In₂O₃(111) (bixbyite, clean surface), O atom (bonded to H and C, and to In of the surface; donating an H bond to O) of intact adsorbed acetylacetone (enol), 0.56 nm⁻² coverage
functional: PBEsol ΔSCF on r²SCAN+rVV10 geometries
remark: at best metastable, as a reacted form is lower
core-level O 1s binding energy (from the vacuum level of the adsorbate-free surface, calibrated to one measured line): 537.41 eV
core-level O 1s binding-energy shift (relative to the substrate's own line): 2.30 eV

PF₃-precovered Mo(110) (3.6 PF₃ per nm²) with adsorbed CH₃CH₂OH, surface cell area 1.12 nm²
functional: rev-vdW-DF2
remark: this method missed its lab check on clean surfaces
adsorption energy (negative if bound): -1.27 eV
change in adsorption energy from the clean surface (positive if weaker): -0.35 eV

formation of neutral [Fe(C₆H₄O₂)(H₂O)₄] and H⁺ from the [Fe(C₆H₅O₂)(H₂O)₄]⁺ cation in water, ligand, in any protonation state: catecholate
functional: r²SCAN-D4/SMD//B3LYP-D4 with no outer waters and a literature proton hydration energy
remark: the same calculation in ωB97M-V/SMD missed its lab check; the method's mean absolute error on like measurements is 4.0 log units
pKa at 25 °C: 6.9

InAl₇N₈ in Cm, Li substituting for Al (Li_{Al}), atomically ordered alloy, substitution at the 2a Wyckoff site, 4 neighbouring N atoms, average site–N distance 1.91 Å
functional: r²SCAN with HSE06 band edges + a polaron self-interaction correction
remark: a lower state may be missing; such peaks were too low in GaN
emission peak if radiative (electron capture at charge -1): 1.88 eV

a 6-atom Sb cluster on monolayer 1T-PtSe2, lowest form found, unreacted with the surface
functional: rev-vdW-DF2
remark: the same calculation in r2SCAN+rVV10 missed its lab check; the intact adatom is only metastable
binding energy per atom against isolated adatoms (positive if bound): 1.73 eV
energy to detach one atom as an isolated adatom: 2.04 eV

Sb-site-doped GaSb (F-43m) with 2.7×10²⁰ C atoms per cm³ (1.56% of that sublattice), periodic dopant array, charge state q = 0, cell fixed to the undoped r2SCAN+rVV10 lattice, no SOC
functional: LAK on r²SCAN geometries
remark: not checked against measurements
Fermi level below the valence band edge (undoped host with as many holes in jellium): 0.164 eV

a parallel bilayer of CdI2-type ZnCl2 on GaS in AbbA CaB stacking, sites lettered from the bottom, anions in capitals, strained to a common lattice
functional: HSE06 on r²SCAN+rVV10 geometries
remark: not checked against measurements
calculated band gap: 3.3 eV

BP (F-43m) with Ge on 3.12% of the B sites (1.3×10²¹ cm⁻³), periodic array of neutral dopants, at the undoped r2SCAN lattice, no spin-orbit coupling
functional: LAK on r²SCAN geometries
remark: not checked against measurements
band velocity relative to the undoped band's (corrected for the array's band folding, at the Fermi surface): 1.01
spectral weight kept by the unfolded band (at the Fermi surface): 81 %
share of the band on Ge (at the Fermi surface): 6.3 %
share of the band on the replaced atom before doping (at the Fermi surface): 1.2 %

dissociation of adsorbed SiH₂I₂ into adsorbed SiHI₂ and H on Si/Ti-terminated C54 TiSi₂(131) (a < b < c setting)
functional: rev-vdW-DF2
remark: this method missed its lab check; it probably has a faster way to split
energy of the transition state relative to the gas-phase reactant: -1.95 eV

Sb_6 on bare CoSi₂(111) terminated by a Si-Co-Si trilayer, lowest in energy among the heaped or upright isomers
functional: r²SCAN+rVV10
shortest Sb-Sb distance within the cluster: 2.81 Å
shortest distance to a surface Si atom: 2.46 Å
net Bader charge on the cluster: 0.38 e
net Hirshfeld spin moment on the cluster: 0.0 μB
adhesion energy against the free cluster frozen in this shape (positive if bound): 11.81 eV

wurtzite AlN in P63mc, Hf on Al's site next to Sc on Al's site, charge -1, spin 1, about Cs symmetry, nucleus: N with 3 Al at 1.86 to 1.87 Å, 1 Sc at 2.13 Å and 1 Hf at 2.79 Å, 2.79 Å from the atom with the most spin
functional: r²SCAN on HSE06 geometries
quadrupole coupling eQVzz/h of ¹⁴N: -1.16 MHz
net spin on the atom (in its Voronoi cell): 0.077 electrons

CF₂ on clean tetragonal SrTiO₃(001) with an outermost SrO layer, intact molecule, surface coverage 0.83 nm^-2
functional: HSE06-D3//r²SCAN+rVV10
remark: not checked against measurements; partly dissociated, with a bond stretched by over 18%; the real surface's reconstruction is left out; at best metastable, as a reacted form is lower in r2SCAN+rVV10
adsorption energy (negative if bound): -2.95 eV

B_Ni defect 1.4 Å beneath the Al-terminated (100) surface of NiAl, B shifts off the site during geometry optimization
functional: BEEF-vdW on rescaled rev-vdW-DF2 geometries
remark: the same calculation in rev-vdW-DF2 missed its lab check on pure metals
segregation energy (from the like site 4.3 Å deep, negative if this site is favored): -1.67 eV

Si₂H₆* dissociation into SiH₃SiH₂* + H* on the Ru(0001) surface at an acac coverage of 2.5 nm⁻², 1.59 nm² cell, acac: acetylacetonate
functional: r²SCAN+rVV10//rev-vdW-DF2
remark: the same calculation in rev-vdW-DF2 missed its lab check on clean surfaces' barriers; an adsorbate has partly split; the top lies below the separated reactants or products
reverse activation barrier from the separately adsorbed products: -0.17 eV

Hf atom occupying an W site in amorphous W₄N, averaged over the different sites
functional: PBEsol on r²SCAN geometries
remark: not checked against measurements; a learned potential made the glass
substitution energy (against bulk Hf and bulk W): -0.33 eV

diamond cubic Si in Fd3̄m, substitutional Na impurity (Na_{Si}), dopant-favourable growth limit, (Δμ_Na, Δμ_Si) = (-0.14, 0) eV with respect to the elements
functional: r²SCAN with HSE06 band edges
remark: not converged with the cell's size; the defect may not keep this charge in a larger cell; not checked against measurements
formation energy with Fermi level at valence band top (charge +2): 3.62 eV

W substituting for Al at the RuAl(110)/Ta-terminated WC-type TaN(0001) coincidence interface, one solute atom per 1.51 nm², with TaN strained 1.6% and -0.5% to fit a 6:10 surface-cell match at 24.7° rotation
functional: RPBE
remark: the same calculation in r2SCAN missed its lab check; an idealized interface, with no sites tried inside the TaN; the conductor would break within itself first
Rice-Wang change in the work of separation per solute atom (negative if embrittling) (solute on the RuAl fracture surface): -0.22 eV

B-Nb2O5 in C2/c, interstitial Pt
functional: hybrid DFT (HSE06)
remark: a lower state may be missing; spin-orbit coupling matters here, and is left out; less sure for a partly filled d or f shell; a charge may not be stable; the host's gap is unsure; this method missed its lab check
transition level above valence band (+5/+4): 0.46 eV
transition level below conduction band (+5/+4): 3.62 eV

Y at the Σ13 (320)[001] symmetric tilt grain boundary in fcc Cu, substituting for Cu 1.3 Å from the boundary plane, one solute atom per 0.69 nm²
functional: DFT (r2SCAN)
remark: this method missed its lab check
segregation energy from a substitutional site in bulk Cu (negative if bound): -0.66 eV

Ni(iPr-dad)2 adsorbed on Ni(111), iPr-dad: 1,4-diisopropyl-1,4-diazabutadiene
functional: r²SCAN+rVV10//rev-vdW-DF2
remark: the same calculation in rev-vdW-DF2 missed its lab check
adsorption energy (negative if bound): -3.67 eV

Si(111):H, neutral N atom on Si's site, 1.15 nm² surface cell
functional: r²SCAN+rVV10
remark: includes a rearrangement of the surface
mean length of the N atom's bonds to the host (in the top atomic layer): 2.02 Å
mean length of the N atom's bonds to the host (in the second atomic layer): 1.80 Å
mean length of the N atom's bonds to the host (in the third atomic layer): 2.00 Å
mean length of the N atom's bonds to the host (in the fourth atomic layer): 1.83 Å

the aqueous cleavage of the Si-O bond of Si(CH3)F2-OSiH3 (a cluster model of a low-k organosilicate) by H3PO4, 3 further explicit waters, etchant at 1 mol/L, associative path
functional: LC-ωPBE-D3(BJ)/SMD//B3LYP-D4
remark: this method missed its lab check; the change with temperature is unreliable
log10 of the Eyring rate per bond in s⁻¹ (80 °C, 1 mol/L of etchant): 1.4
log10 of the Eyring rate per bond in s⁻¹ (160 °C, 1 mol/L of etchant): 1.5

B1 MgO, Fe substituting for Mg (Fe_{Mg}), charge 0, spin 2, about C2h symmetry, nucleus: Mg with 6 O at 2.06 to 2.11 Å, 4.21 Å from the atom with the most spin, mean of 4 alike
functional: r²SCAN on HSE06 geometries
quadrupole coupling eQVzz/h of ²⁵Mg: -1.29 MHz
net spin on the atom (in its Voronoi cell): 0.004 electrons

bare monoclinic ZrO2(-111), Ge atom (in Cl3Ge; bonded to 3 Cl, and to O of the surface) of reacted GeCl4 (split into Cl3Ge (on O and Zr) and Cl (on Zr)), coverage 0.75 per nm²
functional: HSE06 ΔSCF on r²SCAN+rVV10 geometries
remark: not checked against measurements; a 3p hole stands in for the 3d one; other products may be lower
core-level Ge 3d5/2 binding-energy shift (relative to Ge bonded to 4 Cl in gaseous GeCl4): -1.28 eV

yttrium aluminum garnet (Y₃Al₅O₁₂), Co interstitial defect (Coᵢ)
functional: DFT (r2SCAN)
remark: this charge state isn't settled
distance from the Co atom to its nearest neighbour, O (charge +4): 1.74 Å
distance from the Co atom to its nearest neighbour, O (charge +3): 1.72 Å
distance from the Co atom to its nearest neighbour, O (charge +2): 1.83 Å
distance from the Co atom to its nearest neighbour, O (charge +1): 1.83 Å
distance from the Co atom to its nearest neighbour, O (charge 0): 1.83 Å
distance from the Co atom to its nearest neighbour, O (charge -1): 1.88 Å

gallium at the coincidence-lattice interface between the (110) face of Mo and the (0001) face of Ru, interfacial solute density of one atom per 1.05 nm², 15:16 surface cells in coincidence at 24.7°, ruthenium layer strained by 3% and 0.9%
functional: DFT (r2SCAN)
remark: not checked against measurements; an idealized interface, with no sites tried inside the Ru
segregation energy from a substitutional site in bulk Mo (negative if bound) (most stable site): -0.46 eV

O/W(110) (2×1), 0.5 ML in threefold hollow sites, band of the antisymmetric W-O stretch of O bonded to Si and three W (the lower in wavenumber of 2 such; one mode per cell) at the reacting site after the step SiMe3(NMe2) → SiMe3* + NMe2*, cell area 1.1 nm²
functional: DFT-PBEsol
remark: the product may have lower forms
mean length of the stretching bonds: 2.257 Å

pristine Ta(110), Si atom (in H3NSi3; bonded to H and N, and to 2 Ta of the surface) of reacted trisilylamine (split into H3NSi3 (on Ta) and 6 × H (on Ta)), 0.81 nm⁻² coverage
functional: r²SCAN ΔSCF on r²SCAN+rVV10 geometries
remark: not checked against measurements; other products may be lower
core-level Si 2p3/2 binding-energy shift (relative to Si bonded to 3 H and N in gaseous SiH3(NSi2H6), after adding the adsorbate-free surface's work function): -2.83 eV
initial-state part of the Si 2p3/2 shift (relative to Si bonded to 3 H and N in gaseous SiH3(NSi2H6), after adding the adsorbate-free surface's work function): 0.66 eV
final-state (screening) part of the Si 2p3/2 shift (relative to Si bonded to 3 H and N in gaseous SiH3(NSi2H6), after adding the adsorbate-free surface's work function): -3.49 eV

amorphous In-Ga oxide (In:Ga = 2:1), O atom (bonded to 2 In and 1 Ga; 2.91 Å from the defect) at an O vacancy holding two H (charge 0; as two H on metals; the missing O was bonded to 2 In and 2 Ga; nearest metals Ga at 2.0 Å, Ga at 2.0 Å, In at 2.6 Å, In at 2.6 Å and Ga at 3.5 Å)
functional: DFT (r2SCAN)
remark: not checked against measurements; a learned potential made the glass; with the core hole its sign may differ
initial-state O 1s binding-energy shift (relative to its element's mean in the defect-free film): -0.23 eV
initial-state O 1s binding-energy shift (relative to the same atom without the defect): 0.03 eV

amorphous SiO₂ with a surface OH density of 4.1 nm⁻², etch step (*O)SiCl3 + HCl(g) → *OH + SiCl4(g) (HCl breaking the last Si-O back bond; once the site has reacted with 2 HCl), fourfold-coordinated Si, initially 1.61 Å from O and 2.01/2.03/2.04 Å from its Cl neighbors, 1.61 Å bond dissociates, 1.45 nm² simulation cell
functional: r²SCAN+rVV10
remark: one patch of a glass that a learned potential made; one site of one small amorphous model; the surface is metastable, as it has a lower form
change in the cell's outward dipole (after the step, with any gaseous product gone, from the surface before the step): 0.06 e Å

loss of a C atom from CHCHC* to the Rh(100) surface, leaving C₂H₂* + C*
functional: r²SCAN+rVV10//rev-vdW-DF2
remark: the same calculation in rev-vdW-DF2 missed its lab check
activation barrier from the adsorbed reactant: 0.26 eV

solid Co(C6H12N3OS)3 (C6H12N3OS has SMILES CN(C)C(=O)N=C([S-])N(C)C), molecular crystal, space group P21/c, 4 formula units per primitive cell
functional: rev-vdW-DF2
density: 1.444 g/cm³
lattice constant along the unique axis: 11.929 Å